First-principles data

HSE06 ΔSCF on r2SCAN geometries predicts that gold on the germanium site (Au(Ge)) in rutile GeO2 (charge +1, atom: O with 2 Ge at 1.88 to 1.93 Å and 1 Au at 1.97 Å, 2.0 Å from the defect) (remark: such values missed their lab check) has a core-level O 1s binding-energy shift (relative to the perfect crystal) of 0.63 eV.
r2SCAN+rVV10//rev-vdW-DF2 gives the reaction Ti(CH3)2(Cp)* → Ti(CH3)(Cp)* + CH3* on Si-terminated TiSi(210) (axes b < c < a) (remark: the same calculation in rev-vdW-DF2 missed its lab check) an activation barrier from the adsorbed reactant of 0.62 eV.
HSE06 ΔSCF on r2SCAN geometries gives an O atom (of a hydroxyl; neighbours Zn at 1.91 Å (which has 4 O), In at 2.29 Å (6 O); H at 0.974 Å; 0.97 Å from the defect) at an O vacancy holding two H (charge +2; as one H on metal and a hydroxyl; the missing O was bonded to 4 In; nearest metals In at 2.1 Å, In at 2.3 Å, In at 2.3 Å, In at 2.7 Å and Zn at 3.7 Å) in amorphous In-Zn-O with In:Zn = 2:1 (remark: a learned potential made the glass; without the cell's charged background, about 0.2 eV higher per unit of positive charge) a core-level O 1s binding-energy shift (relative to its element's mean in the defect-free film) of 1.30 eV.
PBEsol predicts that In-La co-doped h-BN-like AlN (16.7% In, 16.7% La of cation sites), constrained to be planar (relaxed lattice parameters and positions (zero stress), one Al32In8La8N48 SQS, no configurational averaging) (remark: not checked against measurements) has a lattice constant a of 3.522 Å and a lattice constant c of 4.612 Å.